Relaxed structures from a DFT study of W on Zn's site in MgZnO2 (Pmc21)

They can include metastable forms and reference structures, such as a clean host or a free molecule. Learned potentials proposed many of the starting structures, and made any amorphous part.

A periodic cell (Mg40O80WZn39, atomic moments summing to 1.8 μB), relaxed in r2SCAN with forces of up to 0.17 eV/Å left:
160
Lattice="13.0582 0 0 6.5291 5.614 -10.3053 6.5291 11.228 5.1527" pbc="T T T"
Zn 11.219 7.604 -7.83
Mg 9.862 10.275 -7.764
Mg 9.745 4.46 -7.74
Mg 6.53 4.634 -7.695
Mg 13.007 4.707 -7.728
Mg 16.305 4.673 -7.715
Zn 14.616 7.49 -7.72
Zn 17.917 7.495 -7.716
Mg 13.118 10.326 -7.734
Mg 16.342 10.283 -7.743
Mg 19.58 10.289 -7.746
W 8.542 7.334 -7.576
O 6.543 6.575 -7.156
O 12.924 6.602 -7.171
O 21.231 9.319 -7.247
O 16.284 6.55 -7.126
O 14.721 9.38 -7.144
O 17.968 9.379 -7.142
O 11.512 9.485 -7.116
O 19.605 12.149 -7.124
O 22.862 12.141 -7.124
O 13.091 12.19 -7.122
O 16.343 12.151 -7.129
O 9.207 5.963 -6.59
Zn 8.192 3.734 -5.15
Zn 14.675 3.767 -5.158
Mg 13.005 6.6 -5.196
Mg 16.298 6.584 -5.158
Zn 11.432 9.348 -5.164
Zn 14.684 9.368 -5.153
Zn 17.952 9.365 -5.151
Mg 13.059 12.176 -5.153
Mg 16.332 12.181 -5.156
Mg 19.597 12.198 -5.154
Mg 22.866 12.19 -5.153
Zn 17.959 14.982 -5.152
Zn 11.421 3.729 -5.111
Zn 4.901 3.754 -5.126
Mg 6.525 6.58 -5.148
Zn 8.182 9.365 -5.146
Zn 14.683 14.964 -5.139
Zn 21.227 14.976 -5.136
Zn 24.496 14.976 -5.128
Mg 9.759 6.483 -4.775
O 6.556 4.712 -4.567
O 13.045 4.729 -4.561
O 16.314 4.712 -4.56
O 14.655 7.478 -4.583
O 17.944 7.48 -4.578
O 9.789 10.315 -4.553
O 19.605 10.313 -4.576
O 11.437 13.092 -4.551
O 14.698 13.074 -4.569
O 17.961 13.094 -4.561
O 21.231 13.09 -4.561
O 8.118 7.521 -4.49
O 11.399 7.482 -4.512
O 13.061 10.311 -4.526
O 16.328 10.311 -4.544
O 13.073 15.938 -4.516
O 16.32 15.929 -4.536
O 19.59 15.925 -4.549
O 22.861 15.925 -4.535
O 9.81 4.575 -4.369
Zn 8.174 1.864 -2.574
Zn 11.452 1.858 -2.555
Zn 14.702 1.885 -2.565
Mg 6.55 4.67 -2.59
Mg 13.062 4.676 -2.586
Mg 16.325 4.682 -2.589
Zn 14.682 7.491 -2.593
Zn 17.956 7.492 -2.585
Mg 9.796 10.296 -2.574
Mg 13.048 10.253 -2.56
Mg 16.332 10.259 -2.573
Mg 19.598 10.283 -2.59
Zn 14.667 12.987 -2.581
Zn 11.432 13.105 -2.558
Zn 17.968 13.077 -2.569
Zn 21.221 13.127 -2.573
Zn 4.906 1.881 -2.525
Zn 8.132 7.528 -2.493
Zn 11.446 7.501 -2.522
Mg 9.802 4.593 -2.43
O 4.905 3.792 -2.034
O 14.697 3.775 -1.985
O 6.519 6.539 -1.961
O 9.783 6.526 -1.995
O 13.067 6.537 -1.954
O 16.319 6.556 -1.988
O 8.168 9.409 -1.956
O 11.408 9.377 -1.96
O 14.695 9.366 -1.986
O 17.976 9.373 -1.99
O 16.341 12.122 -1.963
O 19.602 12.146 -1.973
O 9.787 12.165 -1.964
O 14.627 14.831 -1.986
O 11.406 14.991 -1.972
O 17.948 14.956 -1.957
O 21.18 15.015 -1.995
O 8.135 3.73 -1.942
O 11.475 3.733 -1.947
O 13.025 12.108 -1.944
Mg 6.575 0.951 -0.023
Mg 9.813 0.954 0.013
Zn 8.15 3.734 0.041
Zn 11.449 3.744 0.029
Zn 4.936 3.807 -0.044
Zn 14.706 3.842 -0.012
Mg 6.539 6.603 0.01
Mg 9.8 6.588 -0.002
Mg 13.066 6.604 0.011
Mg 16.339 6.613 -0.015
Zn 8.175 9.404 0.04
Zn 11.417 9.392 0.033
Zn 14.702 9.371 0.005
Zn 17.975 9.38 0.007
Mg 9.801 12.215 0.009
Mg 13.055 12.189 0.029
Mg 16.336 12.181 0.013
Mg 19.606 12.19 -0.001
Mg 3.31 1.01 0.092
Mg 13.073 0.974 0.061
O 4.993 1.931 0.442
O 8.189 1.855 0.601
O 11.434 1.866 0.609
O 3.295 4.746 0.575
O 6.557 4.745 0.608
O 9.805 4.711 0.584
O 13.06 4.736 0.604
O 8.179 7.508 0.582
O 11.427 7.496 0.589
O 14.704 7.492 0.594
O 17.967 7.503 0.597
O 13.068 10.309 0.611
O 16.336 10.31 0.615
O 19.594 10.334 0.638
O 9.8 10.355 0.646
O 11.428 13.103 0.621
O 14.701 13.072 0.596
O 17.977 13.069 0.609
O 21.223 13.114 0.599
O 1.613 1.982 0.738
Zn 4.913 7.494 2.59
Zn 8.192 7.511 2.58
Zn 11.441 7.494 2.581
Zn 14.715 7.49 2.582
Mg 6.54 10.293 2.612
Mg 9.803 10.314 2.622
Mg 13.073 10.264 2.577
Mg 16.335 10.275 2.59
O 8.176 9.386 3.181
O 11.433 9.375 3.168
O 14.704 9.368 3.176
O 17.967 9.377 3.186
O 13.078 12.13 3.158
O 16.342 12.147 3.193
O 19.62 12.161 3.243
O 9.783 12.179 3.255

A periodic cell (Mg40O80WZn39, charge +1, atomic moments summing to 2.6 μB), relaxed in r2SCAN with forces of up to 0.22 eV/Å left:
160
Lattice="13.0582 0 0 6.5291 5.614 -10.3053 6.5291 11.228 5.1527" pbc="T T T"
Zn 11.423 7.55 -7.769
W 8.45 7.631 -7.773
Mg 9.794 4.531 -7.719
Mg 6.537 4.645 -7.723
Mg 13.049 4.661 -7.73
Mg 16.323 4.659 -7.732
Zn 14.677 7.48 -7.72
Zn 17.95 7.484 -7.724
Mg 9.837 10.294 -7.736
Mg 13.079 10.292 -7.723
Mg 16.309 10.272 -7.734
Mg 19.509 10.336 -7.708
O 6.606 6.571 -7.178
O 13.008 6.546 -7.141
O 16.321 6.532 -7.127
O 11.455 9.399 -7.109
O 14.691 9.362 -7.137
O 17.937 9.364 -7.136
O 21.161 9.416 -7.078
O 16.317 12.141 -7.126
O 22.849 12.145 -7.114
O 13.063 12.157 -7.12
O 19.577 12.177 -7.106
O 9.737 6.397 -7.006
Zn 4.901 3.749 -5.157
Zn 14.697 3.752 -5.166
Mg 6.534 6.568 -5.176
Mg 13.056 6.571 -5.164
Mg 16.323 6.57 -5.153
Mg 16.317 12.179 -5.151
Zn 14.687 14.963 -5.158
Zn 17.947 14.976 -5.153
Zn 8.158 3.719 -5.131
Zn 11.442 3.718 -5.127
Zn 11.435 9.357 -5.126
Zn 14.685 9.359 -5.145
Zn 17.935 9.359 -5.143
Mg 13.06 12.184 -5.148
Mg 19.576 12.21 -5.133
Mg 22.855 12.194 -5.141
Zn 21.218 14.972 -5.14
Zn 24.478 14.964 -5.144
Mg 9.813 6.51 -5.001
Zn 8.146 9.4 -4.991
O 6.537 4.706 -4.56
O 13.064 4.699 -4.554
O 16.325 4.697 -4.554
O 8.171 7.48 -4.604
O 14.687 7.471 -4.572
O 17.966 7.471 -4.582
O 11.431 13.087 -4.556
O 14.692 13.089 -4.559
O 17.937 13.1 -4.556
O 21.22 13.089 -4.556
O 9.801 4.637 -4.503
O 11.434 7.471 -4.549
O 9.8 10.32 -4.535
O 13.061 10.314 -4.535
O 16.316 10.31 -4.539
O 19.558 10.332 -4.536
O 13.06 15.908 -4.537
O 16.31 15.941 -4.523
O 19.579 15.921 -4.549
O 22.853 15.925 -4.549
Zn 4.91 1.874 -2.587
Zn 8.163 1.856 -2.564
Zn 11.427 1.855 -2.566
Zn 14.684 1.857 -2.608
Mg 6.531 4.655 -2.585
Mg 13.062 4.65 -2.587
Mg 16.329 4.657 -2.587
Zn 8.151 7.475 -2.574
Zn 11.447 7.478 -2.553
Zn 14.686 7.479 -2.581
Zn 17.953 7.479 -2.587
Mg 9.807 10.279 -2.555
Mg 13.061 10.263 -2.565
Mg 16.317 10.261 -2.567
Mg 19.571 10.274 -2.557
Zn 11.436 13.099 -2.565
Zn 14.683 13.061 -2.571
Zn 17.959 13.073 -2.567
Zn 21.226 13.101 -2.566
Mg 9.798 4.621 -2.536
O 8.15 3.74 -1.979
O 11.447 3.738 -1.973
O 14.696 3.736 -1.983
O 4.897 3.753 -1.992
O 6.529 6.528 -1.982
O 9.791 6.52 -2.001
O 13.067 6.511 -1.958
O 16.322 6.527 -1.982
O 8.161 9.362 -2.017
O 11.429 9.357 -1.983
O 14.689 9.354 -1.98
O 17.95 9.354 -1.985
O 13.052 12.13 -1.961
O 16.324 12.132 -1.962
O 19.595 12.142 -1.971
O 9.799 12.151 -1.971
O 14.674 14.942 -1.971
O 11.427 14.989 -1.99
O 17.973 14.954 -1.966
O 21.216 14.991 -1.996
Mg 3.311 0.93 -0.059
Mg 6.545 0.946 -0.006
Mg 12.993 0.904 -0.018
Mg 9.785 0.955 0.01
Zn 8.159 3.745 0.007
Zn 11.429 3.742 0.008
Zn 4.908 3.752 -0.006
Zn 14.708 3.833 -0.035
Mg 6.53 6.572 -0.006
Mg 9.794 6.569 -0.016
Mg 13.062 6.57 0.01
Mg 16.331 6.597 -0.011
Zn 8.166 9.358 -0.016
Zn 11.434 9.353 0.007
Zn 14.695 9.355 0.011
Zn 17.956 9.356 0.007
Mg 9.801 12.189 -0.003
Mg 13.06 12.172 0.009
Mg 16.324 12.171 0.011
Mg 19.592 12.177 -0.003
O 1.597 1.812 0.611
O 4.906 1.855 0.558
O 8.16 1.863 0.597
O 11.422 1.86 0.596
O 3.273 4.72 0.596
O 6.53 4.702 0.611
O 9.8 4.699 0.596
O 13.074 4.684 0.636
O 8.166 7.476 0.574
O 11.424 7.465 0.588
O 14.692 7.47 0.598
O 17.963 7.476 0.594
O 9.795 10.31 0.582
O 13.059 10.3 0.611
O 16.326 10.301 0.615
O 19.596 10.304 0.595
O 11.432 13.094 0.583
O 14.692 13.069 0.601
O 17.962 13.067 0.602
O 21.221 13.094 0.571
Zn 4.9 7.487 2.585
Zn 8.162 7.485 2.569
Zn 11.405 7.495 2.579
Zn 14.694 7.492 2.587
Mg 6.532 10.258 2.567
Mg 9.789 10.267 2.55
Mg 13.058 10.264 2.581
Mg 16.323 10.268 2.588
O 8.167 9.367 3.161
O 11.414 9.374 3.166
O 14.69 9.368 3.175
O 17.959 9.367 3.171
O 9.789 12.143 3.152
O 13.055 12.136 3.178
O 16.326 12.141 3.193
O 19.598 12.133 3.182

A periodic cell (Mg16O32WZn15, charge +4), relaxed in HSE06 with forces of up to 0.54 eV/Å left:
64
Lattice="-6.5291 5.614 5.1527 -6.5291 5.614 -5.1527 -6.5291 -5.614 5.1527" pbc="T T T"
Mg -6.541 4.491 -2.628
Mg -9.756 4.686 -2.583
O -8.178 3.743 -1.977
O -4.899 3.756 -1.959
O -9.797 6.525 -1.942
Zn -11.428 4.068 -0.088
Mg -9.71 0.883 0.025
Mg -6.511 0.964 -0.018
Mg -3.285 0.963 -0.017
Zn -8.142 3.746 -0.013
Zn -4.899 3.717 0.029
Mg -13.07 6.614 0.024
Mg -9.785 6.614 0.024
Zn -11.428 9.328 -0.019
O -4.898 1.849 0.611
O -8.158 1.863 0.59
O -13.076 4.702 0.583
O -9.779 4.701 0.583
O -6.525 4.689 0.624
O -11.427 7.474 0.611
O -13.063 10.279 0.596
O -11.427 1.716 0.995
Mg -9.786 -1.125 2.522
Zn -14.925 1.978 2.497
Zn -7.929 1.979 2.496
Mg -13.152 4.742 2.525
Mg -9.703 4.742 2.524
Mg -6.569 -0.929 2.57
Zn -4.898 1.86 2.582
Mg -6.507 4.657 2.598
Zn -14.686 7.492 2.59
Zn -11.427 7.479 2.583
W -11.428 1.839 2.831
O -11.428 3.641 2.958
O -4.898 -1.85 3.126
O -12.979 0.926 3.079
O -9.874 0.924 3.077
O -8.148 -1.87 3.176
O -6.529 0.911 3.21
O -4.898 3.733 3.169
O -14.682 3.755 3.164
O -8.173 3.755 3.165
O -13.064 6.546 3.176
O -9.791 6.545 3.177
O -16.349 6.551 3.202
O -11.43 1.895 4.928
Zn -8.183 -1.869 5.14
Zn -14.691 3.733 5.146
Zn -8.164 3.733 5.146
Mg -6.616 -4.731 5.179
Mg -13.124 0.899 5.225
Mg -9.734 0.9 5.224
Zn -11.428 3.83 5.369
O -8.168 -3.751 5.742
O -16.321 4.665 5.747
O -13.063 4.688 5.741
O -9.793 4.687 5.741
O -9.801 -0.925 5.774
O -14.666 1.874 5.758
O -8.19 1.873 5.756
Mg -9.819 -0.957 7.749
Zn -14.698 1.879 7.744
Zn -11.428 1.886 8.079
O -13.035 0.937 8.356

A periodic cell (Mg16O32WZn15, charge +3, net moment 1 μB), relaxed in HSE06 with forces of up to 0.35 eV/Å left:
64
Lattice="-6.5291 5.614 5.1527 -6.5291 5.614 -5.1527 -6.5291 -5.614 5.1527" pbc="T T T"
Mg -6.551 4.525 -2.635
Mg -9.788 4.667 -2.563
O -8.176 3.748 -1.984
O -4.899 3.786 -1.971
O -9.799 6.525 -1.957
Mg -13.098 0.927 0.043
Mg -9.758 0.927 0.042
Mg -6.519 0.961 -0.009
Mg -3.278 0.961 -0.009
Zn -8.157 3.746 -0.011
Zn -4.899 3.728 0.022
Zn -11.427 3.829 0.04
Mg -13.047 6.591 0.014
Mg -9.808 6.591 0.014
Zn -11.428 9.338 -0.019
O -8.158 1.864 0.58
O -4.899 1.855 0.598
O -13.068 4.697 0.586
O -9.787 4.698 0.586
O -6.531 4.694 0.618
O -11.428 7.486 0.614
O -13.063 10.299 0.586
O -11.428 1.842 0.885
Mg -9.776 -1.089 2.518
Zn -14.886 1.962 2.502
Zn -7.969 1.962 2.502
Mg -13.119 4.72 2.531
Mg -9.737 4.72 2.532
Mg -6.538 -0.947 2.59
Zn -4.898 1.866 2.575
Mg -16.339 4.655 2.598
Mg -6.516 4.655 2.597
Zn -14.68 7.49 2.591
Zn -11.428 7.494 2.587
W -11.427 1.786 2.875
O -11.428 3.688 3.045
O -13.048 0.94 3.062
O -9.806 0.939 3.062
O -8.15 -1.866 3.169
O -4.899 -1.872 3.184
O -6.526 0.911 3.196
O -4.899 3.741 3.163
O -14.678 3.759 3.165
O -8.177 3.759 3.165
O -16.346 6.547 3.195
O -13.057 6.54 3.18
O -9.798 6.54 3.18
O -11.428 1.863 4.973
Zn -8.17 -1.868 5.142
Zn -14.688 3.738 5.15
Zn -8.167 3.738 5.15
Mg -13.138 0.903 5.206
Mg -9.717 0.903 5.206
Zn -11.428 3.847 5.234
O -8.168 -3.75 5.732
O -16.321 4.685 5.738
O -9.795 -0.919 5.771
O -14.687 1.866 5.753
O -8.168 1.866 5.753
O -13.055 4.689 5.757
O -9.8 4.689 5.757
Zn -14.703 1.876 7.744
Zn -11.428 1.881 8.039
O -13.038 0.933 8.348

A periodic cell (Mg16O32WZn15, charge +2, net moment 2 μB), relaxed in HSE06 with forces of up to 0.16 eV/Å left:
64
Lattice="-6.5291 5.614 5.1527 -6.5291 5.614 -5.1527 -6.5291 -5.614 5.1527" pbc="T T T"
Mg -6.549 4.563 -2.628
Mg -9.789 4.669 -2.561
O -8.175 3.748 -1.986
O -4.898 3.777 -1.979
O -9.8 6.533 -1.967
Mg -13.066 0.945 0.049
Mg -9.789 0.945 0.048
Mg -6.527 0.964 -0.006
Mg -3.27 0.964 -0.006
Zn -8.16 3.742 -0.008
Zn -4.899 3.737 0.014
Zn -11.428 3.769 0.041
Mg -13.046 6.589 0.003
Mg -9.809 6.589 0.003
Zn -11.427 9.343 -0.014
O -8.164 1.862 0.579
O -4.899 1.858 0.588
O -13.063 4.702 0.575
O -9.792 4.702 0.575
O -6.535 4.684 0.624
O -11.427 7.483 0.609
O -13.064 10.297 0.578
O -11.427 1.861 0.792
Mg -9.777 -1.052 2.525
Zn -14.808 1.916 2.525
Zn -8.047 1.916 2.525
Mg -13.112 4.727 2.526
Mg -9.743 4.728 2.526
Mg -6.537 -0.945 2.591
Zn -4.899 1.87 2.566
Mg -16.33 4.646 2.599
Mg -6.525 4.646 2.599
Zn -14.69 7.491 2.585
Zn -11.427 7.497 2.586
W -11.43 1.852 2.909
O -13.084 0.888 3.115
O -9.772 0.888 3.115
O -11.427 3.772 3.072
O -8.151 -1.867 3.167
O -4.898 -1.876 3.165
O -6.527 0.919 3.186
O -8.187 3.75 3.16
O -4.899 3.742 3.164
O -14.668 3.75 3.16
O -16.343 6.539 3.19
O -13.062 6.548 3.18
O -9.793 6.549 3.179
Zn -8.167 -1.872 5.145
O -11.427 1.865 5.102
Zn -14.683 3.739 5.148
Zn -8.172 3.739 5.148
Mg -13.133 0.9 5.176
Mg -9.722 0.9 5.176
Zn -11.428 3.835 5.233
O -8.162 -3.752 5.732
O -16.32 4.684 5.731
O -9.792 -0.929 5.777
O -14.692 1.863 5.75
O -8.163 1.863 5.75
O -13.061 4.699 5.762
O -9.795 4.7 5.763
Zn -14.694 1.877 7.738
Zn -11.427 1.87 7.972
O -13.04 0.925 8.343

A periodic cell (Mg16O32WZn15, charge +1, net moment 3 μB), relaxed in HSE06 with forces of up to 0.16 eV/Å left:
64
Lattice="-6.5291 5.614 5.1527 -6.5291 5.614 -5.1527 -6.5291 -5.614 5.1527" pbc="T T T"
Mg -6.531 4.656 -2.563
O -4.923 3.713 -1.98
O -8.174 3.765 -1.986
O -9.808 6.537 -1.975
Mg -9.755 0.926 -0.071
Zn -11.42 3.83 -0.053
Mg -6.531 0.955 0.003
Mg -3.287 0.954 0.001
Zn -4.914 3.722 0.005
Zn -8.167 3.754 -0.004
Mg -9.799 6.593 -0.007
Zn -11.452 9.347 0.007
O -11.468 1.813 0.602
O -4.912 1.848 0.602
O -8.168 1.857 0.555
O -13.06 4.679 0.605
O -9.804 4.717 0.584
O -6.535 4.704 0.591
O -11.441 7.466 0.587
O -13.073 10.29 0.623
Zn -8.172 1.932 2.536
W -11.15 2.009 2.498
Mg -9.81 -1.071 2.579
Mg -6.567 -0.945 2.588
Mg -3.265 -0.94 2.577
Zn -14.702 1.859 2.577
Zn -4.925 1.858 2.584
Mg -13.152 4.7 2.571
Mg -9.762 4.665 2.558
Mg -6.516 4.665 2.565
Zn -14.69 7.507 2.586
Zn -11.444 7.455 2.571
O -4.912 -1.863 3.146
O -13.004 0.956 3.132
O -16.343 6.523 3.13
O -8.165 -1.894 3.175
O -6.592 0.928 3.173
O -14.715 3.738 3.182
O -4.918 3.735 3.181
O -11.502 3.774 3.205
O -8.138 3.783 3.192
O -13.081 6.532 3.187
O -9.806 6.519 3.178
O -9.872 0.798 3.283
Mg -6.603 -4.717 5.142
Mg -13.065 0.955 5.124
Mg -6.546 0.959 5.146
Zn -8.172 -1.9 5.157
Zn -14.709 3.737 5.164
Zn -8.171 3.73 5.17
Mg -9.792 0.896 5.291
Zn -11.457 3.774 5.282
O -8.178 -3.771 5.747
O -14.687 1.859 5.74
O -11.429 1.866 5.707
O -9.799 -0.975 5.785
O -8.172 1.849 5.753
O -16.344 4.708 5.77
O -13.09 4.702 5.771
O -9.809 4.692 5.755
Mg -9.821 -0.998 7.746
Zn -14.696 1.841 7.725
Zn -11.452 1.866 7.715
O -13.054 0.917 8.337

A periodic cell (Mg16O32WZn15, net moment 2 μB), relaxed in HSE06 with forces of up to 0.24 eV/Å left:
64
Lattice="-6.5291 5.614 5.1527 -6.5291 5.614 -5.1527 -6.5291 -5.614 5.1527" pbc="T T T"
Mg -6.514 4.643 -2.568
O -4.953 3.597 -2.009
O -8.177 3.8 -2.028
O -9.83 6.549 -2.005
Mg -13.058 0.965 0.044
Mg -6.485 0.951 -0.038
Mg -3.26 0.954 -0.035
Zn -4.863 3.738 -0.013
Zn -8.123 3.811 -0.041
Zn -11.424 3.855 -0.011
Mg -9.8 6.6 -0.035
Zn -11.465 9.346 0.004
Mg -9.757 1.017 0.056
O -8.073 1.927 0.395
O -13.098 4.732 0.539
O -11.46 7.451 0.538
O -4.875 1.85 0.575
O -9.77 4.739 0.569
O -6.48 4.748 0.57
O -13.053 10.327 0.625
O -11.456 1.979 0.711
Zn -8.337 1.985 2.443
Mg -9.85 -1.146 2.519
Mg -3.278 -0.929 2.535
Zn -14.737 1.875 2.547
Mg -13.094 4.629 2.499
Mg -9.733 4.622 2.533
Zn -11.452 7.374 2.521
Mg -6.579 -0.911 2.563
Zn -4.969 1.876 2.555
Mg -6.465 4.712 2.553
W -11.059 1.701 2.69
Mg -16.316 4.625 2.718
Zn -14.667 7.506 2.653
O -11.438 3.666 3.024
O -13.05 0.97 3.123
O -6.656 0.977 3.106
O -13.066 6.454 3.149
O -9.797 6.489 3.147
O -8.181 -1.885 3.152
O -4.922 -1.789 3.17
O -14.662 3.724 3.196
O -4.907 3.74 3.191
O -8.067 3.866 3.17
O -16.355 6.553 3.193
O -10.401 0.361 3.676
Zn -8.194 -1.874 5.144
Mg -13.054 0.99 5.132
Mg -6.597 0.996 5.082
Zn -8.151 3.736 5.126
Zn -11.418 3.755 5.135
Zn -14.665 3.742 5.169
Mg -9.828 0.891 5.491
O -8.167 -3.757 5.723
O -14.692 1.861 5.746
O -16.328 4.7 5.715
O -13.034 4.695 5.735
O -9.804 4.695 5.708
O -11.464 1.919 5.802
O -8.188 1.873 5.795
O -9.777 -1.01 5.922
Zn -14.681 1.83 7.738
Zn -11.448 1.944 7.789
O -13.031 0.953 8.381

A periodic cell (Mg16O32WZn15, charge +1, net moment 1 μB), relaxed in HSE06 with forces of up to 0.27 eV/Å left:
64
Lattice="-6.5291 5.614 5.1527 -6.5291 5.614 -5.1527 -6.5291 -5.614 5.1527" pbc="T T T"
Mg -6.517 4.641 -2.553
O -4.963 3.596 -1.986
O -8.179 3.778 -2.018
O -9.837 6.549 -1.981
Zn -11.41 3.898 -0.072
Mg -9.694 0.951 -0.021
Mg -6.485 0.956 -0.034
Mg -3.266 0.966 -0.016
Zn -4.888 3.718 -0.003
Zn -8.118 3.797 -0.04
Mg -9.797 6.592 -0.016
Zn -11.448 9.341 0
O -8.081 1.913 0.431
O -11.458 7.447 0.543
O -4.884 1.845 0.602
O -13.06 4.694 0.57
O -9.782 4.71 0.592
O -6.49 4.739 0.577
O -13.041 10.301 0.639
O -11.413 1.854 0.723
Zn -8.345 2.033 2.448
Mg -13.122 4.647 2.53
Zn -11.454 7.385 2.523
Mg -9.865 -1.164 2.568
Mg -6.598 -0.891 2.57
Mg -3.257 -0.916 2.551
Zn -14.741 1.863 2.561
W -11.107 1.877 2.594
Zn -4.98 1.866 2.579
Mg -16.319 4.618 2.644
Mg -9.673 4.683 2.558
Mg -6.445 4.72 2.554
Zn -14.67 7.501 2.611
O -4.922 -1.807 3.14
O -13.056 0.966 3.11
O -6.698 0.991 3.122
O -11.412 3.652 3.098
O -8.178 -1.878 3.165
O -14.68 3.726 3.195
O -4.891 3.738 3.187
O -8.043 3.879 3.19
O -16.342 6.537 3.161
O -13.068 6.464 3.152
O -9.792 6.522 3.164
O -10.486 0.468 3.528
Zn -8.174 -1.891 5.147
Mg -13.055 0.976 5.111
Mg -6.592 0.98 5.097
Zn -8.135 3.729 5.143
Mg -6.568 -4.701 5.183
Zn -14.693 3.737 5.172
Zn -11.423 3.788 5.317
Mg -9.832 0.879 5.386
O -8.162 -3.76 5.734
O -14.687 1.859 5.747
O -13.063 4.702 5.744
O -9.783 4.702 5.726
O -9.778 -0.999 5.844
O -11.449 1.909 5.757
O -8.204 1.855 5.763
O -16.333 4.707 5.775
Zn -14.667 1.843 7.734
Zn -11.435 1.909 7.757
O -13.019 0.961 8.381

A periodic cell (Mg16O32WZn15, charge +4), relaxed in DD-RSH-CAM with forces of up to 0.71 eV/Å left:
64
Lattice="-6.5291 5.614 5.1527 -6.5291 5.614 -5.1527 -6.5291 -5.614 5.1527" pbc="T T T"
Mg -6.535 4.488 -2.631
Mg -9.757 4.691 -2.584
O -8.174 3.755 -1.983
O -4.898 3.757 -1.963
O -9.796 6.525 -1.943
Zn -11.428 4.102 -0.086
Mg -9.683 0.86 0.041
Mg -6.507 0.957 -0.019
Mg -3.29 0.957 -0.019
Zn -8.142 3.747 -0.017
Zn -4.898 3.719 0.033
Mg -13.075 6.621 0.018
Mg -9.781 6.621 0.018
Zn -11.428 9.325 -0.022
O -4.899 1.844 0.606
O -8.148 1.861 0.588
O -13.083 4.718 0.586
O -9.772 4.719 0.585
O -6.525 4.701 0.625
O -11.428 7.464 0.606
O -13.068 10.268 0.603
O -11.428 1.707 1.006
Mg -9.791 -1.124 2.522
Zn -14.925 1.982 2.495
Zn -7.93 1.982 2.495
Mg -13.168 4.75 2.515
Mg -9.687 4.75 2.515
Mg -6.57 -0.923 2.569
Zn -4.898 1.861 2.584
Mg -6.502 4.667 2.598
Zn -14.695 7.494 2.599
Zn -11.428 7.475 2.582
W -11.427 1.817 2.821
O -11.428 3.617 2.936
O -4.899 -1.841 3.136
O -12.968 0.935 3.075
O -9.888 0.936 3.076
O -8.152 -1.86 3.169
O -6.53 0.912 3.21
O -4.899 3.742 3.163
O -14.687 3.765 3.159
O -8.168 3.764 3.159
O -16.349 6.547 3.233
O -13.066 6.539 3.178
O -9.789 6.539 3.178
O -11.427 1.882 4.895
Zn -8.185 -1.867 5.136
Zn -14.683 3.727 5.147
Zn -8.173 3.727 5.147
Mg -6.643 -4.754 5.193
Mg -13.123 0.897 5.207
Mg -9.731 0.896 5.208
Zn -11.427 3.818 5.349
O -8.178 -3.753 5.74
O -13.055 4.687 5.745
O -9.8 4.688 5.745
O -9.801 -0.913 5.779
O -14.657 1.863 5.757
O -8.198 1.863 5.758
O -16.316 4.654 5.757
Mg -9.825 -0.947 7.751
Zn -14.689 1.88 7.751
Zn -11.427 1.888 8.122
O -13.035 0.933 8.385

A periodic cell (Mg16O32WZn15, charge +3, net moment 1 μB), relaxed in DD-RSH-CAM with forces of up to 0.30 eV/Å left:
64
Lattice="-6.5291 5.614 5.1527 -6.5291 5.614 -5.1527 -6.5291 -5.614 5.1527" pbc="T T T"
Mg -6.549 4.527 -2.632
Mg -9.788 4.675 -2.565
O -8.176 3.754 -1.988
O -4.899 3.785 -1.976
O -9.799 6.528 -1.954
Mg -6.515 0.952 -0.012
Mg -3.282 0.952 -0.012
Zn -8.155 3.748 -0.012
Zn -4.899 3.729 0.024
Zn -11.428 3.846 0.05
Mg -13.051 6.584 0.012
Mg -9.804 6.584 0.012
Zn -11.428 9.337 -0.021
Mg -13.113 0.909 0.057
Mg -9.742 0.909 0.056
O -8.149 1.862 0.577
O -4.899 1.852 0.594
O -13.073 4.7 0.594
O -9.783 4.7 0.595
O -6.529 4.701 0.62
O -11.427 7.476 0.606
O -13.064 10.289 0.597
O -11.428 1.834 0.879
Mg -9.777 -1.088 2.52
Zn -14.886 1.964 2.503
Zn -7.968 1.965 2.502
Mg -13.125 4.727 2.531
Mg -9.731 4.727 2.531
Mg -6.538 -0.939 2.588
Zn -4.898 1.866 2.577
Mg -16.341 4.668 2.597
Mg -6.514 4.668 2.597
Zn -14.688 7.488 2.595
Zn -11.428 7.487 2.584
W -11.426 1.791 2.858
O -13.035 0.954 3.048
O -9.819 0.952 3.047
O -11.428 3.678 3.032
O -8.15 -1.86 3.165
O -4.898 -1.86 3.196
O -6.526 0.914 3.199
O -4.899 3.749 3.157
O -14.683 3.766 3.162
O -8.173 3.766 3.162
O -16.342 6.545 3.222
O -13.059 6.539 3.181
O -9.796 6.539 3.181
O -11.428 1.855 4.938
Zn -8.171 -1.867 5.141
Mg -13.136 0.898 5.186
Mg -9.719 0.898 5.187
Zn -14.685 3.737 5.152
Zn -8.17 3.737 5.152
Zn -11.428 3.84 5.208
O -8.177 -3.752 5.73
O -14.679 1.857 5.749
O -8.176 1.857 5.749
O -16.32 4.676 5.749
O -9.797 -0.913 5.772
O -13.052 4.686 5.758
O -9.804 4.686 5.758
Zn -14.696 1.874 7.748
Zn -11.428 1.883 8.096
O -13.042 0.931 8.376
